First-principles data

Hf₆OsGa₂ (P-62m) / DFT-r2SCAN / density 13.10 g/cm3 / E_compound − E_competing phases 65 meV per atom / atomisation energy per atom 6.19 eV/atom / total density of states (TDOS) at E_F 0.89 per eV per atom
Mn₃GeB (Pm-3m) / DFT-r2SCAN / density 5.97 g/cm3 / E_compound − E_competing phases 218 meV per atom / atomisation energy per atom 4.03 eV/atom / total density of states (TDOS) at E_F 0.47 per eV per atom
AgTaSe₃ (Cmcm) / DFT-r2SCAN / density 8.17 g/cm3 / E_compound − E_competing phases 41 meV per atom / total density of states (TDOS) at E_F 0.03 per eV per atom
La5Pt2Pb (I4/mcm) / DFT-PBE / density 8.82 g/cm3 / E_compound − E_competing phases 5 meV per atom / atomisation energy per atom 5.20 eV/atom / total density of states (TDOS) at E_F 1.00 per eV per atom
Cs₂RbCaCl₅ (Pmc2₁), spin-paired calculation / r2SCAN+rVV10 / density 2.89 g/cm3 / atomisation energy per atom 3.73 eV/atom
LiVMoO₆ (Ama2) / DFT-PBE / density 1.25 g/cm3 / E_compound − E_competing phases 19 meV per atom / atomisation energy per atom 5.73 eV/atom
BaS2O7 (P2/c) / DFT-r2SCAN / density 3.21 g/cm3 / E_compound − E_competing phases 24 meV per atom / atomisation energy per atom 4.71 eV/atom
CaRu4O8 (I4/m) / DFT-r2SCAN / density 6.95 g/cm3 / atomisation energy per atom 5.27 eV/atom / total density of states (TDOS) at E_F 0.373 per eV per atom